First-principles data

HSE06-D3(BJ) on r2SCAN+rVV10 geometries run on one H atom on free-standing monolayer h-BN, four-atom hole around one B (that B and its three neighbours removed) (remark: r2SCAN+rVV10 missed the one such barrier measured; bonds of the sheet break open; only between two bound sites, not for getting free; leaving the opening costs more; partly strain, at r2SCAN+rVV10's lattice constant) finished: penetration barrier through the sheet from the landing site = 0.30 eV
HSE06-D3(BJ) on r2SCAN+rVV10 geometries run on one N atom on free-standing graphene with a six-atom hole (one ring) whose 6 rim atoms are replaced by O (remark: r2SCAN+rVV10 missed the one such barrier measured; bonds of the sheet break open; only between two bound sites, not for getting free; leaving the opening costs more; partly strain, at r2SCAN+rVV10's lattice constant) finished: penetration barrier through the sheet from the landing site = 0.45 eV, E_pen from the most stable site = 1.47 eV
HSE06+rVV10 on r2SCAN+rVV10 geometries run on Cs single atom + V_S(top) + V_S(bottom), nearest pair, in free-standing 1T-HfS2 monolayer (remark: not checked against measurements) finished: penetration barrier through the sheet from the landing site = 3.73 eV
RPBE on r2SCAN+rVV10 geometries run on lone vanadium atom on a free-standing one-layer 1T-PtS2 membrane with two S vacancies, one in each face and as near each other as possible (remark: not checked against measurements; may not be converged; the empty opening is metastable; a trap on the path costs more to leave) finished: penetration barrier through the sheet from the landing site = 0.41 eV
RPBE on r2SCAN+rVV10 geometries run on one lead atom on an unsupported 1H-WS2 monolayer with two neighbouring sulfur vacancies on the upper side (remark: not checked against measurements; assumes that the spin changes freely) finished: permeation barrier through the sheet from the upper side, relative to the adsorption site where the atom lands = 6.99 eV, ΔE‡ for upward passage through the sheet, relative to the landing site on the lower face = 5.66 eV
rev-vdW-DF2 on r2SCAN+rVV10 geometries run on one F atom on free-standing monolayer 1H-WS2 with two S vacancies, one in each face and as close as they can be (remark: r2SCAN+rVV10 missed the one such barrier measured; bonds of the sheet break open; only between two bound sites, not for getting free; partly strain, at r2SCAN+rVV10's lattice constant) finished: penetration barrier through the sheet from the landing site = 3.26 eV
RPBE on r2SCAN+rVV10 geometries run on single Zr atom adsorbed on a free-standing 1H-MoS2 monolayer containing one substitutional Re at one Mo site (remark: not checked against measurements) finished: penetration barrier through the sheet from the landing site = 2.28 eV
RPBE on r2SCAN+rVV10 geometries run on one Zr atom on suspended single-layer 1H-MoSe2 with a vacancy cluster of one Mo plus three nearest-neighbour Se atoms, cut from the top face (remark: not checked against measurements; leaving the opening costs more) finished: permeation barrier through the sheet from the upper side, relative to the adsorption site where the atom lands = 1.38 eV, ΔE‡ for upward passage through the sheet, relative to the landing site on the lower face = 1.38 eV